Within PBEsol ΔSCF on r2SCAN+rVV10 geometries, a surface Al atom (bonded to F and 3 O, and to O of the adsorbate; 1.5 Å below the adsorbate-free surface's top heavy atom) beside intact adsorbed AlMe2(OiPr) on amorphous Al2O3 with 7.2 F per nm² (coverage 0.90 per nm²) (remark: its lab check passed, but had no case like this; one small patch, and a learned potential made the glass; the surface is metastable, as it has a lower form; its calibration, in a metal, may not carry over; a bond of the surface opens) is found to have a core-level Al 2p3/2 binding energy (from the vacuum level of the adsorbate-free surface, calibrated to one measured line) of 81.27 eV.